Computed values

r2SCAN predicts that a 4H-SiC crystal grown at 1400 °C (anion share 1) with Al incorporated at 10^17.5 cm⁻³ (remark: an upper limit) has a log10 of the compensating charge density in cm⁻³ of 12.